r²SCAN shifted to the HSE06 gap run on orthorhombic MgF₂ in Pbcn finished: index of refraction along a at a wavelength of 589 nm = 1.38, refractive index along the b axis at 589 nm = 1.38, nc(589 nm) = 1.39; vs expt.: MgF2 (P42/mnm): refractive index 1.38 (single crystal, at 500 nm, in the basal plane, 298 K); MgF2 (sellaite, P42/mnm): refractive index 1.389 (single crystal, at 589 nm, along c, relative to air)
DFT (r2SCAN) run on rhombohedral PrMo₆Se₈ in R3̄ finished: unscreened free-electron (Drude) plasma energy = 1.19 eV, minimum unscreened plasma energy over polarizations = 0.82 eV, lowest plasmon energy = 19.64 eV, αs (opaque sample) = 61 %, luminous transmittance of a 10 nm thick film = 31 %, hyperbolic window width = 0.00 eV
r²SCAN+U run on triclinic Li₄MnVW₂O₁₂ in P1 finished: mean atomic volume = 10.0 A^3/atom
DFT (r2SCAN) run on cubic Dy₃SnC in Pm3̄m finished: Fermi-level DOS projected onto Dy 5d orbitals (per eV per Dy atom) = 0.61, Fermi-level DOS projected onto Sn 5s orbitals (per eV per Sn atom) = 0.003, Fermi-level DOS projected onto Sn 5p orbitals (per eV per Sn atom) = 0.022, Fermi-level DOS projected onto C 2p orbitals (per eV per C atom) = 0.056